{"formula": "GaN", "case": "native N interstitial adjacent to Si at the Ga position, charge +1, spin 1/2, about Cs symmetry, nucleus: Ga with 4 N at 1.96 Å, 2.9 Å from the atom with the most spin", "xc": "r2SCAN on HSE06 geometries", "remark": "the sign means little, as η is near 1", "quadrupole coupling eQVzz/h of ⁶⁹Ga [MHz]": 3.92}